First-principles data

[r²SCAN] K3RbGe2As4 in Cm, uniaxial strain ε = +1% along [100]: calculated VBM–CBM gap = 1.14 eV